Simulation summary

[HISS] m-hafnium oxide, vacancy–F defect pair (Vac_O–F_O), O sites with 4 Hf ligands, mean bond length 2.20 Å, and 3 Hf ligands, mean bond length 2.08 Å, net spin moment 0 μB when the charge is +1 and 1 μB when it is 0 (remark: such values missed their lab check): Franck–Condon relaxation energy in charge state +1 after a vertical transition from charge state 0 = 0.92 eV, Huang–Rhys factor in charge state +1, starting from the geometry of charge state 0 = 25, effective mode energy in charge state +1, one-dimensional +1/0 configuration coordinate = 29 meV, Franck–Condon relaxation energy in charge state 0 after a vertical transition from charge state +1 = 0.84 eV, Huang–Rhys factor in charge state 0, starting from the geometry of charge state +1 = 23, effective mode energy in charge state 0, one-dimensional +1/0 configuration coordinate = 29 meV